First-principles data

* Hf2InC (11-20) [R3m], 4.9 Å thick: SevenNet-0 (machine-learned potential) γ_surf 1.81 J m⁻²